Calculated properties

| Compound | Symmetry | System | Theory | Remark | ²⁹Si A-tensor principal component of least magnitude [MHz] | Intermediate-magnitude principal value of the ²⁹Si hyperfine tensor [MHz] | Largest-magnitude principal component of A(²⁹Si) [MHz] |
|---|---|---|---|---|---|---|---|
| diamond cubic Si | Fd-3m | scandium interstitial defect (Sc_i), charge 0, spin 3/2, about Td symmetry, nucleus: Si with 4 Si at 2.35 to 2.36 Å, 8.06 Å from the atom with the most spin, mean of 24 alike | HSE06 hybrid DFT | the ground state is unsure; sensitive to the k-mesh; the isotropic part lacks core polarization | -3.82 | -3.89 | -4.06 |